Task: estimate the r2SCAN result for the (101) surface of TiIr (P4/mmm) (ending in TiIr over TiIr).
Answer: E_vac − EF 4.35 eV

Q: What does r2SCAN give for the (111) surface of CeFe2Al10 (Cmcm) (ending in 1.5 Al (out of 2 Al) over 2 Al and CeAl)?
A: The E_vac − EF is 3.96 eV.